Computed values

Q: What does r2SCAN+rVV10 give for the B interstitial (B$_{\mathrm{i}}$) in 2H-WS$_2$ in P6$_3$/mmc, #194 (remark: this charge state isn't settled)?
A: The distance from the B atom to its nearest neighbour, S (charge -2) is 1.72 Å.

Q: What does r2SCAN+rVV10 give for a B-for-S substitution (B$_{\mathrm{S}}$) in wurtzite CdS?
A: The distance from the B atom to its nearest neighbour, S (charge +3) is 1.84 Å, the displacement of the B atom from the lattice site (charge +3) is 2.74 Å, the distance from the B atom to its nearest neighbour, S (charge +1) is 1.83 Å and the displacement of the B atom from the lattice site (charge +1) is 2.93 Å.